Computed values

Q: What does r²SCAN give for CaPd3Ga2 (P6/mmm, No. 191) (remark: metallic, and in good metals electrons carry most of the heat)?
A: The bulk over shear modulus is 2.04, the longitudinal sound speed is 5.00 km/s, the transverse sound speed is 2.72 km/s, the mean sound speed is 3.04 km/s, the Debye temperature is 346 K and the minimum lattice thermal conductivity is 0.85 W/(m K).

Q: What does r²SCAN give for CsRb2YF6 (C2/m, No. 12)?
A: The r2SCAN gap without the coupling is 6.75 eV.